Formula, Space group, Case, Theory, Remark, Result
quartz (SiO2), #154, "point defect Zr_Si, total spin moment of 0 μB in the 0 charge state and 1 μB in the -1 charge state", r²SCAN + one-dimensional multiphonon theory with HSE06 coupling, "the same atoms are lower as another defect; from an extrapolated curve; such values missed their lab check badly, and real capture can be far faster", "electron capture cross-section σn at 300 K via direct multiphonon emission, defect charge q = 0 before capture 1.1e-19 cm²"
monoclinic HfO2, P21/c, "Se on O's site, on the O site with 3 Hf neighbours at a mean 2.08 Å, net spin 0 μB at charge 0 and 1 μB at charge -1", HSE06 + one-dimensional multiphonon theory, "from an extrapolated curve; near or past the s-wave limit, so it only shows fast capture; such values missed their lab check badly, and real capture can be far faster", "electron capture cross-section σn at 300 K via direct multiphonon emission, defect charge q = 0 before capture 2.8e-15 cm²; electron capture cross-section σn at 150 K via direct multiphonon emission, defect charge q = 0 before capture 1.2e-15 cm²; electron capture cross-section σn at 450 K via direct multiphonon emission, defect charge q = 0 before capture 4.5e-15 cm²; Cn (300 K, direct multiphonon capture, defect charge q = 0 before capture) 2.6e-08 cm³/s; apparent activation energy for thermally activated electron capture, from σn(T) near 300 K, capture at charge 0 0.03 eV"
monoclinic Ga2O3, -, "point defect Va_O, O site, CN = 3 (Ga), d_avg = 1.91 Å, M = 1 μB (q = +1), 0 μB (q = 0), metastable at q = 0", HSE06 + one-dimensional multiphonon theory, "one charge is never the lowest (negative U); the host also self-traps holes; such values missed their lab check badly, and real capture can be far faster", "σp(T = 300 K) for direct multiphonon capture of a hole at a defect of charge 0 2.3e-19 cm²; σp(T = 150 K) for direct multiphonon capture of a hole at a defect of charge 0 2.6e-20 cm²; σp(T = 450 K) for direct multiphonon capture of a hole at a defect of charge 0 1.4e-18 cm²; Cp (300 K, direct multiphonon capture, defect charge q = 0 before capture) 1.4e-12 cm³/s; Ea(σp) near 300 K, q = 0 before capture 0.11 eV"
diamond cubic Si, -, "Au_Si–Te_Si pair, total spin moment of 2 μB in the +1 charge state and 1 μB in the 0 charge state", HSE06 + one-dimensional multiphonon theory, "the spin is unsure; from an extrapolated curve; such values missed their lab check badly, and real capture can be far faster", "σp(T = 300 K) for direct multiphonon capture of a hole at a defect of charge 0 2.2e-16 cm²; σp(T = 150 K) for direct multiphonon capture of a hole at a defect of charge 0 8.8e-18 cm²; σp(T = 450 K) for direct multiphonon capture of a hole at a defect of charge 0 8.7e-16 cm²; Cp (300 K, direct multiphonon capture, defect charge q = 0 before capture) 3.4e-09 cm³/s; Ea(σp) near 300 K, q = 0 before capture 0.10 eV"
α-Al2O3, #167, "point defect Au_i, total spin moment of 1 μB in the 0 charge state and 0 μB in the -1 charge state", HISS + one-dimensional multiphonon theory with HSE06 coupling, "one charge is never the lowest (negative U); one vibration describes it poorly; depends on where the coupling is taken; such values missed their lab check badly, and real capture can be far faster", "electron capture cross-section σn at 300 K via direct multiphonon emission, defect charge q = 0 before capture 1.9e-19 cm²"
zincite (ZnO), -, "point defect Va_Zn, total spin moment of 3 μB in the +1 charge state and 2 μB in the 0 charge state", HISS + one-dimensional multiphonon theory with HSE06 coupling, "depends on where the coupling is taken; such values missed their lab check badly, and real capture can be far faster", σp(T = 300 K) for direct multiphonon capture of a hole at a defect of charge 0 8.8e-15 cm²
beta-Si3N4, -, "point defect Ag_i, total spin moment of 1 μB in the -2 charge state and 0 μB in the -3 charge state", HSE06 + one-dimensional multiphonon theory, "one charge is never the lowest (negative U); the repulsion is overstated; such values missed their lab check badly, and real capture can be far faster", "electron capture cross-section σn at 300 K via direct multiphonon emission, defect charge q = -2 before capture 2.2e-21 cm²; electron capture cross-section σn at 150 K via direct multiphonon emission, defect charge q = -2 before capture 7.4e-23 cm²; electron capture cross-section σn at 450 K via direct multiphonon emission, defect charge q = -2 before capture 1e-20 cm²; Cn (300 K, direct multiphonon capture, defect charge q = -2 before capture) 3.1e-14 cm³/s; apparent activation energy for thermally activated electron capture, from σn(T) near 300 K, capture at charge -2 0.11 eV"
3C-SiC, #216, "point defect Va_Si, total spin moment of 1 μB in the +1 charge state and 0 μB in the 0 charge state", HSE06 + one-dimensional multiphonon theory, "the same atoms are lower as another defect; may be a broken-symmetry spin state; the spin is unsure; such values missed their lab check badly, and real capture can be far faster", "σp(T = 300 K) for direct multiphonon capture of a hole at a defect of charge 0 1.3e-14 cm²; σp(T = 150 K) for direct multiphonon capture of a hole at a defect of charge 0 1.9e-14 cm²; σp(T = 450 K) for direct multiphonon capture of a hole at a defect of charge 0 9.5e-15 cm²; Cp (300 K, direct multiphonon capture, defect charge q = 0 before capture) 1.1e-07 cm³/s; Ea(σp) near 300 K, q = 0 before capture -0.02 eV"
wurtzite AlN, P63mc, "Ge on N's site, net spin 2 μB at charge +3 and 3 μB at charge +2", HISS + one-dimensional multiphonon theory with HSE06 coupling, "one charge is never the lowest (negative U); a lower electronic state was found; one vibration describes it poorly; the repulsion is overstated; such values missed their lab check badly, and real capture can be far faster", σp(T = 300 K) for direct multiphonon capture of a hole at a defect of charge +2 1.6e-19 cm²
alpha-GaN, -, "point defect Mn_Ga, total spin moment of 2 μB in the +2 charge state and 3 μB in the +1 charge state", HSE06 + one-dimensional multiphonon theory, "such values missed their lab check badly, and real capture can be far faster", "σp(T = 300 K) for direct multiphonon capture of a hole at a defect of charge +1 7.3e-17 cm²; σp(T = 150 K) for direct multiphonon capture of a hole at a defect of charge +1 1.7e-17 cm²; σp(T = 450 K) for direct multiphonon capture of a hole at a defect of charge +1 1.3e-16 cm²; Cp (300 K, direct multiphonon capture, defect charge q = +1 before capture) 7.3e-10 cm³/s; Ea(σp) near 300 K, q = +1 before capture 0.04 eV"
InGaZnO4, #10, "point defect Se_O, cation-ordered structure, O site coordinated by 2 Ga + 2 Zn, average distance 2.03 Å, total magnetic moment 1 μB for q = +1 and 0 μB for q = 0, metastable configuration for q = 0", r²SCAN + one-dimensional multiphonon theory with HSE06 coupling, "one charge is never the lowest (negative U); depends on where the coupling is taken; such values missed their lab check badly, and real capture can be far faster", σp(T = 300 K) for direct multiphonon capture of a hole at a defect of charge 0 4.6e-15 cm²
m-ZrO2, -, "point defect Mo_Zr, total spin moment of 0 μB in the +2 charge state and 1 μB in the +1 charge state", HSE06 + one-dimensional multiphonon theory, "other routes probably dominate; such values missed their lab check badly, and real capture can be far faster", "electron capture cross-section σn at 300 K via direct multiphonon emission, defect charge q = +2 before capture 1.2e-23 cm²; electron capture cross-section σn at 150 K via direct multiphonon emission, defect charge q = +2 before capture 2.3e-24 cm²; electron capture cross-section σn at 450 K via direct multiphonon emission, defect charge q = +2 before capture 1.3e-22 cm²; Cn (300 K, direct multiphonon capture, defect charge q = +2 before capture) 7.9e-17 cm³/s; apparent activation energy for thermally activated electron capture, from σn(T) near 300 K, capture at charge +2 0.12 eV"
HfSiO4, #141, "point defect Va_O, total spin moment of 0 μB in the 0 charge state and 1 μB in the -1 charge state", DD-r²SCAN + one-dimensional multiphonon theory with HSE06 coupling, "one charge is never the lowest (negative U); the carrier changes its orbital on the way; from an extrapolated curve; near or past the s-wave limit, so it only shows fast capture; depends on where the coupling is taken; such values missed their lab check badly, and real capture can be far faster", "electron capture cross-section σn at 300 K via direct multiphonon emission, defect charge q = 0 before capture 3.4e-14 cm²"
diamond-cubic Ge, Fd-3m, "Co on Ge's site, net spin 2 μB at charge -1 and 3 μB at charge -2", r²SCAN + one-dimensional multiphonon theory with HSE06 coupling, "depends on the cell's size; the carrier changes its orbital on the way; this level is far from its measurements; other routes probably dominate; such values missed their lab check badly, and real capture can be far faster", "electron capture cross-section σn at 300 K via direct multiphonon emission, defect charge q = -1 before capture 3.4e-18 cm²"
C, #227, "point defect F_C, total spin moment of 2 μB in the -1 charge state and 1 μB in the -2 charge state", DD-r²SCAN + one-dimensional multiphonon theory with HSE06 coupling, "from an extrapolated curve; such values missed their lab check badly, and real capture can be far faster", "electron capture cross-section σn at 300 K via direct multiphonon emission, defect charge q = -1 before capture 3.2e-19 cm²"